Calculations on TiYN (space group No. 129) with rSCAN (remark: doubtful: it includes the strain energy of another functional's geometry) yield a heat of formation of -1.31 eV/atom. Calculations on ZnCuBa₄ (space group No. 123) with HSE06 yield a heat of formation of -0.05 eV/atom.